Computed values

crystal, case, theory, remark, result
a 4-atom Re cluster on Ag(111), "lowest form found, unreacted with the surface", RPBE, the same calculation in r2SCAN+rVV10 missed its lab check, "energy gain per atom on clustering of isolated adatoms (positive if clustering is favorable) 2.62 eV; dissociation energy for loss of one atom as an isolated adatom 3.94 eV; per-atom energy with the bulk metal as zero 2.98 eV; per-atom atomisation energy of the adsorbed cluster into gas-phase atoms, leaving the clean slab 4.07 eV; fragmentation energy, N → 2 + 2 atoms, both fragments adsorbed 4.56 eV"
perovskite CaTiO3 with 1 K for Ca and 1 Nb for Ti per 8 formula units, "single SQS, zero stress, space group P1, pseudocubic axes with a ≤ b ≤ c", GGA-PBEsol, not checked against measurements, lattice constant a 3.823 Å; b 3.828 Å; length of lattice vector c 3.842 Å; V/f.u. 56.24 Å³